Calculated properties

- Pb5STe4 [R-3m]: r²SCAN+rVV10 (remark: doubtful: it includes the strain energy of another functional's geometry) ΔH_f -0.53 eV atom⁻¹
- Cs6Au4BrCl [I4/mmm]: vdW-DF-C09 average volume per atom 34.8 Å3/atom